DFT results

[r²SCAN] Hg4SSe3 (No. 8): average volume per atom = 29 Å3/atom
[r²SCAN] CsLiSnF6 (No. 149), cell parameters taken from CsLiTiF6 (remark: without LO-TO splitting): highest optical phonon frequency at Γ = 576 cm-1
[GGA-PBEsol] Mn5Si (No. 65): net spin moment = 0.5 μ_B/atom
[r²SCAN] Li3VS3Se (No. 160): calculated bandgap = 2.0 eV